CuYSn (P63mc)
functional: HSE06
D(E) averaged from about 0.2 eV below to about 0.2 eV above E$_{F}$: 0.108 states/eV per atom

hexagonal InAg$_{2}$Au$_{3}$ (P$\bar{6}$m2), under +0.75% shear between [11$\bar{2}$0] and [0001]
functional: LDA
D(E) averaged from about 0.2 eV below to about 0.2 eV above E$_{F}$: 0.285 states/eV per atom

A15 RhNb$_{3}$
functional: HSEsol
D(E) averaged from about 0.2 eV below to about 0.2 eV above E$_{F}$: 0.345 states/eV per atom

SrPtSn (P4/nmm)
functional: r2SCAN
D(E) averaged from about 0.2 eV below to about 0.2 eV above E$_{F}$: 0.616 states/eV per atom
ħω_p (directional average): 4.001 eV
ω$_{p}$ (basal plane): 4.615 eV
free-carrier plasma energy in the c direction: 2.331 eV
bulk resistivity × MFP, directional mean: 16.27 10⁻¹⁶ Ω m²
ab-plane ρ × λ: 12.34 10⁻¹⁶ Ω m²

orthorhombic CoIrRuTa (Pmmm)
functional: WC
D(E) averaged from about 0.2 eV below to about 0.2 eV above E$_{F}$: 0.879 states/eV per atom
mean magnitude of the group velocity on the Fermi surface: 3.873 10⁵ m/s

orthorhombic Ir$_{3}$Ru (Cmmm)
functional: PBEsol
D(E) averaged from about 0.2 eV below to about 0.2 eV above E$_{F}$: 0.871 states/eV per atom
mean magnitude of the group velocity on the Fermi surface: 6.893 10⁵ m/s
ħω_p (directional average): 9.970 eV
bulk resistivity × MFP, directional mean: 3.932 10⁻¹⁶ Ω m²

rhombohedral titanium(IV) selenide (R3m)
functional: LDA
D(E) averaged from about 0.2 eV below to about 0.2 eV above E$_{F}$: 0.614 states/eV per atom
mean magnitude of the group velocity on the Fermi surface: 2.166 10⁵ m/s

Ta2WMo3 (Amm2)
functional: PBEsol
D(E) averaged from about 0.2 eV below to about 0.2 eV above E$_{F}$: 0.495 states/eV per atom
Hill shear modulus: 111.5 GPa
VRH Young's modulus: 292.9 GPa
ħω_p (directional average): 7.486 eV
bulk resistivity × MFP, directional mean: 7.734 10⁻¹⁶ Ω m²
ν (Hill average): 0.314

rhombohedral Sn$_{7}$Si (R3m)
functional: HSE06
D(E) averaged from about 0.2 eV below to about 0.2 eV above E$_{F}$: 0.034 states/eV per atom

Nb2VMo (Fm-3m)
functional: optB88-vdW
D(E) averaged from about 0.2 eV below to about 0.2 eV above E$_{F}$: 1.254 states/eV per atom
mean magnitude of the group velocity on the Fermi surface: 4.848 10⁵ m/s

cubic Cu$_{2}$NiRh (Fm$\bar{3}$m), with the lattice vectors of RhNiZn$_{2}$
functional: mBEEF
D(E) averaged from about 0.2 eV below to about 0.2 eV above E$_{F}$: 0.909 states/eV per atom
mean magnitude of the group velocity on the Fermi surface: 2.410 10⁵ m/s
spin polarization around the Fermi energy: -59.07 %
highest spin magnetic moment among all atomic sites: 1.005 μ_B

rhombohedral MoNbV$_{2}$C$_{3}$ (R3m)
functional: HSE06
D(E) averaged from about 0.2 eV below to about 0.2 eV above E$_{F}$: 0.411 states/eV per atom